Simulation summary

Compound	Space group	Case	Theory	⁶⁷Zn quadrupolar coupling constant CQ [MHz]	Voronoi atomic spin population ρ [electrons]
wurtzite ZnO	P63mc	Cu on Zn's site next to Si on Zn's site, charge +2, spin 1/2, about C1 symmetry, nucleus: Zn with 4 O at 1.96 to 2.00 Å, 3.18 Å from the atom with the most spin	r2SCAN on HSE06 geometries	5.57	0.009